Computed values

| Formula | Space group | System | Theory | Remark | Result |
|---|---|---|---|---|---|
| unsupported 8-cation-layer HfO2 (110) slab cleaved from the tetragonal P42/nmc phase | - | indexed using lattice constants 3.6 × 3.6 × 5.2 Å, uncoated, variable-cell relaxation in plane, as-cut area basis | PBEsol on r²SCAN+rVV10 geometries | not checked against measurements | E_surf (mean of both faces) 1.7 J m-2; excess energy over the monoclinic bulk crystal (space group P21/c) 483.4 meV per cation; parent-crystal ΔE vs. bulk monoclinic (P21/c) 134.8 meV per cation; absolute vacuum-level difference between the two surfaces 0.01 eV |
| amorphous InGaZnO4 | - | O atom (neighbours Zn at 1.90 Å (which has 4 O), Zn at 1.97 Å (5 O), In at 2.11 Å (6 O), Zn at 2.26 Å (5 O)), quenched, defect-free, sample ID 3, 1 eV broadening applied, energy calibrant: measured ZnO peak | r²SCAN with a full core hole | such values missed their lab check; a learned potential made the glass | O K-edge absorption threshold (taken at a cross-section of 0.25 Mb) 531.81 eV; center of mass of the O K-edge XAS spectrum between 528 and 548 eV 538.37 eV; O K-edge XAS peak position (1st of 2 peaks) 533.7 eV; O K-edge absorption peak energy (2nd of 2 peaks) 537.4 eV |
| wurtzite gallium(III) nitride | P63mc | As interstitial defect | DD-RSH-CAM | a lower state may be missing; this method missed its lab check | charge-state transition level (3+/+) referenced to the VBM 1.75 eV; charge-state transition level (3+/+) under the CBM 1.89 eV; charge-state transition level (+/0) referenced to the VBM 2.29 eV; charge-state transition level (+/0) under the CBM 1.34 eV; charge-state transition level (0/−) referenced to the VBM 3.13 eV; charge-state transition level (0/−) under the CBM 0.51 eV |
| rhodium aluminide (RhAl) | Pm-3m | C interstitial defect, in 1 bar CH4 + 1 bar H2, provided no compound precipitates | PBEsol on rescaled r²SCAN geometries | not checked against measurements | log10 of the carbon solubility (atoms per host atom) at 100 °C -65.0; log10 of the carbon solubility (atoms per host atom) at 400 °C -33.7; log10 of the carbon solubility (atoms per host atom) at 800 °C -18.9 |
| Ni vacancy on Al-terminated D513 Ni2Al3(10-10) | - | ideal surface with the energetically preferred termination | RPBE + transition-state theory with r²SCAN vibrations | the same calculation in r2SCAN missed its lab check on pure metals' adatoms; its lowest form is Al vacancy plus Al on Ni's site; a lower path may exist | log10 of the surface-defect hopping diffusivity in cm²/s at 300 °C, parallel to [010] -17.2 |
| amorphous phase of In-Ga-Zn-O with 1:1:2 cation stoichiometry | - | O atom (bonded to 2 In and 2 Zn; 3.44 Å from the defect) at interstitial H (charge +1; as a hydroxyl; nearest metals Zn at 2.5 Å, Zn at 2.6 Å, Zn at 2.6 Å, Zn at 2.9 Å and Zn at 3.0 Å) | HSE06 on r²SCAN geometries | such values missed their lab check; a learned potential made the glass; includes a lasting rearrangement of the glass | ¹⁷O quadrupolar coupling constant C_Q -3.00 MHz |
| CH2CC* + O* → CHCC* + OH* on Ir(211) | - | - | RPBE//rev-vdW-DF2 | not checked against measurements | reaction energy at infinite separation of the adsorbed species 0.67 eV |
| gallium antimonide-I | - | H on the Sb site, defect charge -2, off-center H resembling an interstitial next to a vacancy, scattering by free carriers excluded, 1e20 defects per cm³ | r²SCAN + T-matrix and Boltzmann transport | this method missed its lab check on dopants that give free carriers; rough, as an atom is too loosely held to be harmonic | κ_lat at 300 K with the defects modeled as pure mass disorder 25.7 W m⁻¹ K⁻¹ |